Calculated properties

When the Al2Ag2Sr(100) surface (space group No. 139) (slab thickness = 8.7 Å) is calculated with SCAN+rVV10 (remark: doubtful: it includes the strain energy of another functional's geometry), the surface energy per unit area is 1.1 J m⁻².

When Zr on the Ti site in Fe4TiMg (space group No. 216) (site fraction 1/4) is calculated with r2SCAN (remark: doubtful), the DOS within ~0.4 eV of E_F is 0.772 states/eV per atom, the spin polarization near the Fermi level is -51.29 %, the total spin magnetic moment of the cell is 30.73 μB and the maximum site-projected spin moment is 2.532 μB.

We ran rev-vdW-DF2 on Pt4Mg8YCaSr2 (space group No. 8) and found that its DOS within ~0.4 eV of E_F is 0.523 states/eV per atom.

When Hg on the Au site in AuPt6Rh (space group No. 123) (site fraction 1/4) is calculated with rMS-RPBEl (remark: doubtful: it includes the strain energy of another functional's geometry), the energy of substitution is 0.1 eV.

When Co21Ga2B6 (space group Fm-3m) is calculated with r2SCAN, the a-axis lattice constant is 10.39 angstrom.

When a neutral Au-on-Pd antisite (next to 10 Au and 2 Pd) in Au7Pd3 (space group No. 12) (30-atom supercell, Au-rich conditions) is calculated with PBEsol, the formation enthalpy is -0.1 eV.

When La5Cu4Zn (space group P4/mmm) is calculated with PET-OMat-S (machine-learned potential), the bulk modulus B is 51 GPa.

We ran r2SCAN on a neutral Si-on-Ta antisite in Ta2TiZrSi8 (space group No. 38) (36-atom simulation cell) and found that its DOS within ~0.4 eV of E_F is 0.349 states/eV per atom.

When ScInTe2 (space group R-3m) is calculated with PBEsol, the bulk modulus B is 38 GPa.

We ran r2SCAN on a (100) film of Hf3Al2 (about 11 Å thick, with Ga for the outermost Al) and found that its calculated bandgap energy is 0.0 eV.

We ran PBEsol+DMFT on Ni2Ge3O8 (space group C2/m) and found that its largest long-lived d-shell local moment in the paramagnetic state is 1.899 μB and its highest instantaneous on-site magnetic moment of the d electrons is 1.927 μB.

We ran r2SCAN on the SnNi8As2(001) surface (space group No. 2) (slab thickness = 6.0 Å) and found that its surface energy per unit area is 1.6 J m⁻².